- TaSi2 in P6222, S trapped at a vacancy of Ta, S next to 5 Si and 1 Ta, including the vacancy's formation, S taken from S2 gas, removed Ta referred to the pure element: RPBE on rescaled r2SCAN geometries (remark: not checked against measurements) heat of solution without zero-point correction 3.97 eV, dissolution energy with r2SCAN zero-point correction 4.00 eV
- bare Ir(111), band of the symmetric Ta-Cl stretch of Cl bonded to Ir and Ta (one mode per cell) at the reacting site after the step TaCl5 → TaCl4* + Cl*, 1.0 nm² cell: DFT (PBEsol) (remark: not checked against measurements; the product may have lower forms) infrared band strength per cell for out-of-plane polarisation 0.7 km/mol
- gas-phase protolysis Rh(EtCp)(cod) + HCl → Rh(cod)Cl + EtCpH, EtCpH: 1-ethylcyclopentadiene, cod: 1,5-cyclooctadiene: PW6B95-D3(BJ)//ωB97X-D3(BJ) (remark: the same calculation in ωB97M-V missed its lab check on transition metals' reaction enthalpies) ΔH$_{rxn}$ at 298 K 78.1 kJ/mol
- [Ti(C$_2$H$_3$O$_3$)(OH)(H$_2$O)$_4$]2+ cation in aqueous media, octahedral, singlet, ligand bound by 1 alcohol O, protonated at carboxyl O; ligand, in any protonation state: glycolate: ωB97M-V/SMD//B3LYP-D4 with no outer waters highest occupied molecular orbital (HOMO) energy -11.288 eV, lowest virtual orbital energy ε$_L$ (possibly a diffuse state) -0.496 eV, ΔG$_{solv}$ (implicit solvent) -937.7 kJ/mol, dipole moment (origin at the center of mass) 15.90 D
- β-Si$_3$N$_4$(0001) with surface densities of 6.0 nm⁻² for NH$_2$ and 6.0 nm⁻² for NH, band of the symmetric N-H stretch of weakly hydrogen-bonded NH2 bonded to Si (3 modes per cell) at the reacting site before the step N-H* + RuCp2 → N-Ru(C5H5)* + CpH, 1.5 nm² cell: HSE06-D3(BJ) average length of the stretching bonds 1.009 Å
- zinc-blende CdTe in F-43m, Sb on Cd's site, net spin 0 μB at charge +1 and 1 μB at charge 0: DD-r2SCAN (remark: such values missed their lab check) structural relaxation energy of the q = +1 state from the atomic positions of the q = 0 state 0.78 eV
- SiO$_2$(101) (α-cristobalite, single SiOH: 4.9 nm⁻²), N atom (in C3H11AlNO3; bonded to 3 C and Al) of the adsorbed product of the step O-AlH2(NMe3)* + O3 → O-AlH(NMe3)(OOOH)* (earlier: AlH3(NMe3) binds at O-H and loses H as H2), coverage 0.61 per nm²: HSE06 ΔSCF on r2SCAN+rVV10 geometries (remark: not checked against measurements; the product may have lower forms) core-level N 1s binding-energy shift (relative to N bonded to 3 C and Al in gaseous AlH3(NMe3)) 0.40 eV
- LaF$_3$(0001), ligand transfer F* + SiBr(CH3)3 → Br* + SiF(CH3)3, which hands Br to a top La atom (originally bonded to 9 F), 1.33 nm² cell: r2SCAN+rVV10 r(Br-La) at the TS, bond formed 3.05 Å, r(Si-F) at the TS, bond formed 1.92 Å, Si-Br separation at the saddle point (bond broken in the reaction) 2.55 Å, F–La distance at the saddle point, shorter of two bonds broken by the reaction 2.57 Å, r‡(F-La), longer of two cleaved bonds 2.65 Å, lower bound for the TS imaginary mode (magnitude) 87 cm^-1